GGA-PBEsol predicts that ZrCd2 (P63/mmc) (remark: doubtful) has a density of states N(E) averaged over approximately E$_F$ ± 0.4 eV of 1.073 states/eV per atom.
LDA gives a 2D sheet of PbTiBr$_6$ (uniaxial strain of +3.2% parallel to the shortest primitive vector) (remark: doubtful) a directionally averaged hole effective mass (harmonic mean) of 0.850 m₀.